First-principles data

amorphous HfO2 with 6.7 OH per 100 Å² of surface, reaction O-H* + Hf(NMe2)4 → O-Hf(NMe2)3* + HNMe2 (Hf(NMe2)4 = tetrakis(dimethylamido)hafnium) at a full inhibitor layer of imidazole (bound by imidazole + OH* → C3H3N2* + H2O; 3.3 per nm²), 1.19 nm² cell / r²SCAN+rVV10 (remark: one patch of a glass that a learned potential made) / partial charge of the reacting O atom at the transition state from Bader analysis: -1.33 e / partial charge of the reacting H atom at the transition state from Bader analysis: 0.59 e / partial charge of the reacting Hf atom at the transition state from Bader analysis: 2.40 e / partial charge of the reacting N atom at the transition state from Bader analysis: -1.22 e